Computed values

Q: What does BEEF-vdW give for the (11-20) surface of NaCuBrI [P3m1] (4.3 Å film)?
A: The electron affinity (EA) is 2.99 eV.

Q: What does rVV10 give for a 2D slab of NiS6F2 [C2/m, #12] (1 layer) (remark: not the ground state)?
A: The electron affinity (EA) is 5.11 eV.

Q: What does MGGAC give for the (111) facet of cesium uranium bromide Cs2UBr6 [Fm-3m, #225] (19.1 Å film)?
A: The electron affinity (EA) is 4.31 eV.

Task: estimate the HSE03 result for the (100) facet of SrCu2SiS4 [I-42m, #121] (9.2 Å film).
Answer: electron affinity (EA) 3.28 eV

Q: What does r2SCAN+D3(BJ) give for a 2D slab of lizardite (Mg3H4Si2O9) [P31m, #157] (1 layer) (remark: doubtful)?
A: The electron affinity (EA) is 0.49 eV.

Q: What does r²SCAN give for Se substituting for Cl in a sheet of ZrBrCl (25% Se) (remark: doubtful)?
A: The electron affinity (EA) is 4.46 eV.

Q: What does r2SCAN+rVV10 give for the (110) facet of Li2ZnGeO4 [Pmn21, #31] (8.2 Å film)?
A: The electron affinity (EA) is 2.58 eV.

Task: estimate the r²SCAN result for the (010) facet of lead zinc sulfide Pb3Zn2S5 [C2/m, #12] (8.2 Å film).
Answer: electron affinity (EA) 3.38 eV

Q: What does HISS+SOC give for the (110) surface of Fr2NiCl6 [Fm-3m] (10.9 Å film)?
A: The electron affinity (EA) is 5.64 eV.

Q: What does rev-vdW-DF2 give for a 2D slab of tetragonal H4NBr (2 layers)?
A: The electron affinity (EA) is 3.05 eV.

Q: What does BEEF-vdW give for a 2D slab of MnTe2S6 [C2/m, #12] (2 layers)?
A: The electron affinity (EA) is 5.68 eV.

Q: What does HSE give for the (11-20) facet of InAl3N2As2 [P3m1, #156] (3.6 Å film)?
A: The electron affinity (EA) is 3.22 eV.

Task: estimate the WC result for the (010) facet of ordered Cd0.5Hg0.5S [Pmc21, #26] (21.5 Å film).
Answer: electron affinity (EA) 5.21 eV

Task: estimate the r2SCAN+D3(BJ)-ATM result for the (11-20) facet of InAl3BAs5 [R3m, #160] (3.9 Å film).
Answer: electron affinity (EA) 3.74 eV

Task: estimate the rSCAN result for the (001) facet of YSeO3F [P21/c, #14] (10.6 Å film).
Answer: electron affinity (EA) 3.26 eV

Q: What does HISS give for the (100) facet of Pb3Sn2SeTe4 [I4/mmm, #139] (4.5 Å film)?
A: The electron affinity (EA) is 3.52 eV.

Task: estimate the optB88-vdW result for the (100) surface of BaGaSbF [P4/nmm] (9.6 Å film).
Answer: electron affinity (EA) 3.35 eV

Task: estimate the r²SCAN result for the (001) facet of iridium bismuth telluride IrBiTe [P213, #198] (6.5 Å film).
Answer: electron affinity (EA) 4.32 eV

Task: estimate the r²SCAN result for the (010) surface of MgCdZnTe3 [Imm2] (6.7 Å film).
Answer: electron affinity (EA) 3.39 eV

Q: What does HISS give for the (100) surface of Tl2MnSnTe4 [I-42m] (8.4 Å film) (remark: not the ground state)?
A: The electron affinity (EA) is 4.50 eV.

Q: What does DFT-LDA give for the (100) facet of ordered CdS0.8Se0.2 [I-4, #82] (9.3 Å film)?
A: The electron affinity (EA) is 4.89 eV.

Q: What does r²SCAN give for the (100) surface of K5AuI4 [I4/mmm] (9.8 Å film)?
A: The electron affinity (EA) is 1.96 eV.

Q: What does r²SCAN give for the (010) surface of PtPdTe2Se2 [Pc] (6.5 Å film)?
A: The electron affinity (EA) is 4.79 eV.

Q: What does PBEsol+D3 give for the (11-20) facet of strontium calcium nitride SrCa2N2 [P-3m1, #164] (7.9 Å film)?
A: The electron affinity (EA) is 1.03 eV.

Q: What does PBEsol+D3(BJ) give for a 2D slab of SbTeCl [P3m1, #156] (2 layers) (remark: doubtful)?
A: The electron affinity (EA) is 5.92 eV.

Q: What does SG4 give for a 2D slab of ordered GeS0.5Te0.5 [Pmc21, #26] (2 layers) (remark: doubtful)?
A: The electron affinity (EA) is 3.43 eV.

Q: What does GGA-PBEsol give for the (110) facet of antifluorite Li2S [Fm-3m, #225] (8.0 Å film)?
A: The electron affinity (EA) is 1.80 eV.

Task: estimate the GGA-PBEsol result for the (100) facet of In3Al2AsSb4 [C2, #5] (14.9 Å film).
Answer: electron affinity (EA) 4.14 eV

Task: estimate the HSE06+D3 result for a 2D slab of CuC2NH2Br [P-1, #2] (2 layers).
Answer: electron affinity (EA) 3.31 eV

Task: estimate the r²SCAN result for the (100) facet of copper indium aluminum sulfide Cu2InAlS4 [I-42m, #121] (13.5 Å film).
Answer: electron affinity (EA) 4.09 eV

Task: estimate the revTPSS result for a 2D slab of beta-TeI (1 layer).
Answer: electron affinity (EA) 4.72 eV

Task: estimate the GGA-PBEsol result for the (010) facet of lead tin sulfide Pb3SnS4 [C2/m, #12] (4.1 Å film).
Answer: electron affinity (EA) 3.20 eV